| compound | system | method | remark | energy barrier for the surface reaction from the adsorbed initial state [eV] | E$_{a}$,app (from the gas-phase reactant) [eV] |
|---|---|---|---|---|---|
| SiH(CH$_{3}$)$_{3}$* → SiH(CH$_{3}$)$_{2}$* + CH$_{3}$* on Mo(110) precovered with 10.7 O atoms/nm² | 1.12 nm² cell | RPBE//rev-vdW-DF2 | the layer has a lower arrangement that the search missed; a lower path, on which other bonds change too, may exist; further bonds break past the saddle | 2.33 | 2.21 |